Calculations on Ba₂SrCu₃O₆ in C2/m with TM (remark: doubtful: it includes the strain energy of another functional's geometry) yield a ΔH_mix relative to SrCuO₂ (P4/mmm) and BaCuO₂ (P4/mmm) of 10.04 meV per atom.